Simulation summary

Pt₅CdP in P4/mmm by MGGAC -> density of states within about 0.4 eV of the Fermi level 0.392 states/eV per atom
ZrNbAlC in P6₃mc by r²SCAN -> density of states within about 0.4 eV of the Fermi level 0.337 states/eV per atom
Sr₂Pd₃InGe₄ in C222, Al dopant on a Ge site (Al_Ge) (site 2 of 3), 1 in 12 by DFT-LDA -> density of states within about 0.4 eV of the Fermi level 0.429 states/eV per atom
tantalum metal in Im-3m by LDA (VWN) -> density of states within about 0.4 eV of the Fermi level 1.379 states/eV per atom